First-principles data

r2SCAN+rVV10 predicts that the etch step (*Si)(*SiH)2Si• + PF5(g) → (*Si)(*SiH)2SiF + PF4(g) (the dangling bond taking F from PF5) on H/Si(110) at a coverage of one H on every top-layer Si atom (cell area 1.25 nm²) (remark: not checked against measurements) has a pre-reaction adsorption energy (negative = favorable) of -0.20 eV, a reaction energy from separated reactants to separated products of -0.23 eV, an energy of the adsorbed products relative to the separated reactants of -0.51 eV and a desorption energy E_des of the volatile product of 0.29 eV. HSE06-D3(BJ)//r2SCAN+rVV10 with a ωB97M-V cluster correction gives the etch step (*O)3SiF + H2O(g) → (*O)2SiF(OH) + *OH (H2O breaking the Si-O back bond) on non-crystalline SiO2 with free OH at an areal density of 1.4 nm⁻² (1.45 nm² slab cell, reaction at the Si with starting bonds of 1.58 Å to F and 1.63, 1.63 and 1.65 Å to O, of which the 1.65 Å one is cleaved) (remark: not checked against measurements; one patch of a glass that a learned potential made; one site of one small amorphous model; the surface is metastable, as it has a lower form) a pre-reaction adsorption energy (negative = favorable) of -0.87 eV and a product energy relative to the separated reactants of -1.81 eV. r2SCAN+rVV10 gives the etch step (*Ge)3GeCl + Cl2(g) → (*Ge)2GeCl2 + *GeCl (Cl2 breaking the Ge-Ge back bond) on Ge(111), with one H on each top Ge atom (1.25 nm² cell) (remark: not checked against measurements) a pre-reaction adsorption energy (negative = favorable) of -0.27 eV. r2SCAN+rVV10 gives the reaction N-H* + WF6 → N-WF5* + HF (first ligand exchange) on β-Si3N4(10-10) functionalized with 4.5 NH2 and 4.5 NH per square nanometer (cell area 1.32 nm²) (remark: not checked against measurements; includes a rearrangement of the surface; other bonds change too) an adsorption energy prior to reaction (negative values indicate binding) of -1.28 eV.